Calculated properties

yttrium scandium iridium germanide (YScIr₂Ge₄) (space group Immm, orthorhombic) was studied in r2SCAN, where its unscreened free-electron (Drude) plasma energy equals 3.30 eV, its smallest principal Drude plasma energy ħω_p equals 2.45 eV, its lowest volume plasmon energy E_p equals 18.13 eV, its solar absorptivity of the opaque material equals 51 %, its luminous transmittance T_lum for a 10 nm thin film equals 27 % and its hyperbolic bandwidth equals 0.00 eV. TaNbMo2 (space group F-43m) was studied in r2SCAN, where its imaginary part of the dielectric constant due to interband transitions at 0.5 eV equals 38, its imaginary part of the dielectric constant due to interband transitions at 0.75 eV equals 41, its imaginary part of the dielectric constant due to interband transitions at 1 eV equals 27, its imaginary part of the dielectric constant due to interband transitions at 1.25 eV equals 24, its imaginary part of the dielectric constant due to interband transitions at 1.5 eV equals 29 and its imaginary part of the dielectric constant due to interband transitions at 2 eV equals 27. As measured, CoSi2 (Fm-3m) has a plasma energy of 5.8 eV (optical). Within r2SCAN, cobalt silicide (CoSi₂) (space group Cmce, orthorhombic) is found to have a ħω_p of 4.13 eV, a root-mean-square Fermi velocity of 5.88 ×10⁵ m/s, an electrical resistivity times electron MFP of 18.1 ×10⁻¹⁶ Ω m², a ħω_p,min of 2.07 eV, a Drude plasma energy (maximum over directions) of 4.90 eV and a product of resistivity and electron mean free path along the most favourable axis of 13.1 ×10⁻¹⁶ Ω m². Within r2SCAN+rVV10, C₄H₆O₄ (space group P2₁/c, monoclinic) is found to have a C46 of -1.2 GPa.